First-principles data

CdHfO2Se (P4/mmm); PET-OMat-S (machine-learned potential); bulk modulus K: 99 GPa
LiNbSe3 (C2/m); r²SCAN; formation enthalpy: -1.0 eV atom⁻¹
Ca6PAs3 (R-3m); PBEsol; effective mass of electrons: 0.56 m0
Ru2PAs (Pmc21), +4.5% shear strain between [010] and [001]; PBE; electronic density of states near the Fermi level (within about 0.2 eV): 0.548 states/eV per atom; strain energy: 5.992 meV per atom; shear component of the stress tensor: 2.860 GPa
GeTi2O6 (C2); MACE-MPA-0 (machine-learned potential); volume per atom: 18 Å³/atom
Mo2F5 (C2/c); PBEsol (remark: not the ground state; doubtful); effective mass of electrons: 1.44 m0
BaCaHf2O6 (P4/mmm); SevenNet-l3i5 (machine-learned potential); volume per atom: 14 Å³/atom
Cs2TaNbO6 (Pmm2); MACE-MPA-0 (machine-learned potential); bulk modulus K: 61 GPa
In2WO6 (P42/mnm), -1% biaxial strain in the (001) plane; PET-MAD-S 1.6 (machine-learned potential); volume per atom: 12 Å³/atom
ZrGeSi2O8 (P3); MACE-MPA-0 (machine-learned potential); volume per atom: 19 Å³/atom
Fe12Pt3Pd (I4/mmm), +2% uniaxial strain along [001]; AM05; net magnetic moment μ: 2.0 μB/atom
CuPbO2 (P4mm); vdW-DF-cx (remark: doubtful: it relaxed to a cell whose proportions differ from the given one's by over 8%); bulk modulus K: 126 GPa